Calculated properties

orthorhombic Cl2Cs2F2Ge [Pnma, no. 62] | r²SCAN+rVV10 | V/N: 28.0 Å³/atom
monoclinic Al2Na4NbO10Ta [P21, no. 4] | DFT-r2SCAN | V/N: 12.0 Å³/atom